Calculated properties

Task: estimate the HSE result for B$_{2}$Ba$_{2}$MnO$_{6}$ in C2/m (ferromagnetic (010) planes stacked antiferromagnetically).
Answer: calculated electronic band gap 4.82 eV

Task: estimate the HSE result for Mn$_{5}$Fe intermetallic in Cmmm.
Answer: E$_{form}$ 0.24 eV/atom

Q: What does PBEsol+DMFT give for MnCo4Ga3 in Pmmm (+2.4% biaxial strain in the (100) plane)?
A: The largest local d moment surviving at long times in the paramagnet is 3.413 μB and the maximum equal-time d-shell moment is 3.602 μB.

Q: What does MACE-MPA-0 (machine-learned potential) give for Ti$_{6}$In$_{2}$O (titanium indium oxide) in Fm-3m?
A: The E$_{form}$ is -0.75 eV/atom.

Q: What does HSE give for SrAuO$_{2}$ (strontium gold oxide) in C2/m (under uniaxial strain of -1% in the [010] direction)?
A: The a-axis length is 7.107 Å, the length of lattice vector b is 9.773 Å, the c-axis lattice parameter is 3.645 Å, the volumetric mass density is 8.307 g/cm³, the mean nearest-neighbor separation is 2.156 Å and the shortest Sr–neighbor distance in the first coordination shell is 2.580 Å.

Q: What does WC give for silver(I) arsenate in P-43n (-3% equibiaxial strain in (001))?
A: The N(E) within ~0.4 eV of E$_{F}$ is 0.298 states/eV per atom.

Task: estimate the r²SCAN-L result for Nb4C5 in I4/m (on the lattice of Nb4N5).
Answer: calculated electronic band gap 0.00 eV

Q: What does r²SCAN give for TaRu$_{2}$In intermetallic in Fm-3m?
A: The a-axis length is 6.329 Å, the volumetric mass density is 13.04 g/cm³, the mean nearest-neighbor separation is 2.741 Å, the shortest Ru–neighbor distance in the first coordination shell is 2.741 Å and the largest Ru–ligand distance in the first coordination shell is 2.741 Å.

Task: estimate the HSE06+D3 result for BiF$_{6}$NO$_{2}$ in Cmmm.
Answer: calculated minimum direct band gap 5.312 eV

Task: estimate the PET-OMAD-S (machine-learned potential) result for Al$_{6}$As$_{5}$InP$_{2}$ in Imm2 (remark: without LO-TO splitting).
Answer: maximum zone-center phonon frequency (no LO-TO splitting) 431 cm⁻¹

Q: What does GGA-PBEsol give for Fe$_{4}$Pd$_{4}$Ni$_{5}$ intermetallic in I4/m?
A: The a-axis length is 9.351 Å, the c-axis lattice parameter is 3.617 Å, the volumetric mass density is 9.896 g/cm³ and the mean nearest-neighbor separation is 2.477 Å.

Task: estimate the r²SCAN+rVV10 result for YInGaN$_{3}$ (yttrium indium gallium nitride) in Imm2 (remark: doubtful).
Answer: orientationally averaged effective hole mass (harmonic average) 0.704 mₑ